Simulation summary

According to LAK on r2SCAN geometries, an In atom (bonded to 5 O; 3.95 Å from the defect) at interstitial H (charge +1; as a hydroxyl; nearest metals In at 2.4 Å, In at 2.6 Å, Ga at 2.9 Å, In at 3.0 Å and Ga at 3.1 Å) in InGaZnO4 in the amorphous phase (remark: such values missed their lab check, which had only other elements; a learned potential made the glass) has a ¹¹⁵In quadrupolar coupling constant C_Q of -169 MHz.
According to r2SCAN with semicore states, an In atom (bonded to 6 O at 2.12 to 2.36 Å) in non-crystalline In–Ga–Zn oxide with [In]:[Ga]:[Zn] = 3:1:1 (defect-free quenched configuration #3) (remark: such values missed their lab check, which had only other elements; a learned potential made the glass) has a ¹¹⁵In quadrupolar coupling constant C_Q of -227 MHz.
At the HSE06 on r2SCAN geometries level, an In atom (bonded to 5 O; 2.83 Å from the defect) at interstitial H (charge +1; as a hydroxyl; nearest metals Ga at 2.2 Å, Ga at 2.5 Å, Ga at 2.7 Å, In at 2.8 Å and Ga at 3.3 Å) in amorphous In-Ga-Zn oxide (In:Ga:Zn = 2:2:1) (remark: such values missed their lab check, which had only other elements; a learned potential made the glass) shows a ¹¹⁵In quadrupolar coupling constant C_Q of 261 MHz.
According to LAK on r2SCAN geometries, an In atom (bonded to 6 O at 2.18 to 2.30 Å) in non-crystalline In–Ga–Zn oxide with [In]:[Ga]:[Zn] = 10:1:1 (defect-free quenched configuration #4) (remark: such values missed their lab check, which had only other elements; a learned potential made the glass) has a ¹¹⁵In quadrupolar coupling constant C_Q of 186 MHz.